Calculated properties

compound & space group & case & theory & ΔE vs. the undeformed cell [meV atom⁻¹] & stress along the uniaxial loading direction (positive for tension) [GPa] \\
\hline
rhombohedral Ta3WB3 & R3m, No. 160 & ε_[0001] = +2.25%, uniaxial & MACE-MPA-0 (machine-learned potential) & 2.797 & 3.253 \\
triclinic In4ZrTe4 & P-1, No. 2 & uniaxial [001] strain of +2%, laterally clamped & DFT-PBEsol & 2.207 & 1.148 \\